DFT results

rhombohedral C2H30MgO18S2 [R-3, rhombohedral] was studied in r²SCAN, where its r2SCAN E_g w/o SOC equals 6.05 eV.

monoclinic Na2Ag2CdBr6 [C2/m, monoclinic] was studied in r²SCAN, where its r2SCAN E_g w/o SOC equals 2.49 eV.